r2SCAN gives LaTa₈C₈ (Cmmm) a crystal density of 11.70 g/cm3, a formation energy ΔE_cp relative to the most competing phases of 141 meV per atom, an E_coh of 8.08 eV/atom and a DOS(E_F) of 0.44 per eV per atom. r2SCAN+rVV10 predicts that Rb₂CaH₂F₂ (I4/mmm) has a crystal density of 2.94 g/cm3, a formation energy ΔE_cp relative to the most competing phases of -5 meV per atom and an E_coh of 3.48 eV/atom. r2SCAN predicts that TmRu (Pm3̄m) has a crystal density of 12.20 g/cm3, a formation energy ΔE_cp relative to the most competing phases of -11 meV per atom and a DOS(E_F) of 0.62 per eV per atom. r2SCAN gives SrSbO3 (P21/c) a crystal density of 5.97 g/cm3, a formation energy ΔE_cp relative to the most competing phases of 128 meV per atom and an E_coh of 4.77 eV/atom.